DFT results

formula & symmetry & case & theory & remark & result & observed \\
\hline
Mg$_2$CdZn$_3$O$_6$ (magnesium cadmium zinc oxide) & P3m1, #156 & -1.6% equibiaxial strain in (10-10) & DFT-HSE06 & - & calculated electronic band gap 3.1 eV & - \\
In2Sc3N5 & C2/m & - & WC & doubtful: it includes the strain energy of another functional's geometry & ΔE$_f$ -1.2 eV atom⁻¹ & - \\
intermetallic Zr$_2$MoAu & Fm-3m, #225 & - & MACE-MPA-0 (machine-learned potential) & without LO-TO splitting & highest optical phonon frequency at Γ 167 1/cm & - \\
La$_4$In$_2$O (lanthanum indium oxide) & I4/mmm, #139 & - & DFT-HSE06 & - & calculated electronic band gap 0.0 eV & - \\
wurtzite zinc sulfide & - & at 2 GPa & DD-r²SCANH & - & calculated electronic band gap 4.0 eV & ZnS (2H, P63mc) at ambient pressure: band gap = 3.91 eV (2 K, gap at Gamma) \\
intermetallic MnCo$_2$Pb$_3$ & Cmmm, #65 & - & DFT-HSE06 & - & volume per atom 22 Å³/atom & - \\
intermetallic Na$_2$Pt & Fm-3m, #225 & - & DFT-HSE06 & - & calculated electronic band gap 1.1 eV & - \\
MoAs & P-6m2 & - & HISS & - & volume per atom 16 Å³/atom & - \\
ordered Si$_{0.125}$Ge$_{0.875}$ & Pmm2, #25 & - & DFT-PBEsol & - & lowest q = 0 optical phonon frequency ν$_{opt}$ (minus sign if imaginary) 71.23 1/cm; κ$_l$,avg (300 K) 36.22 W/(m·K); average lattice thermal conductivity of the isotopically pure crystal at 300 K 40.13 W/(m·K) & - \\
Hf2CoN & Cmcm & - & PET-MAD-S 1.6 (machine-learned potential) & - & volume per atom 14 Å³/atom & - \\
Ti4MoPd & P4/mmm & - & DFT-r2SCAN & - & volume per atom 16 Å³/atom & - \\
YAlO$_3$ (yttrium orthoaluminate) & P3m1, #156 & -1% equibiaxial strain in (0001) & DFT-r2SCAN & - & calculated electronic band gap 3.6 eV & - \\